Simulation summary

At the GGA-PBEsol level, trigonal As1 I1 Mg2 (space group P3m1, No. 156) (biaxially strained by -2.25% in the (10-10) plane) shows an average volume per atom of 25.5 A^3/atom. At the LDA level, rhombohedral Cr3 Mn1 Si4 (space group R3, No. 146) (biaxially strained by +1.6% in the (0001) plane) shows an average volume per atom of 11.6 A^3/atom. At the PET-MAD-S 1.6 (machine-learned potential) level, cubic Cl6 Cs1 K1 Te1 (space group F-43m, No. 216) (biaxially strained by +4.5% in the (111) plane) shows an average volume per atom of 32.9 A^3/atom. At the rev-vdW-DF2 level, tetragonal O2 Pb1 Sn1 (space group P4mm, No. 99) shows an average volume per atom of 19.0 A^3/atom.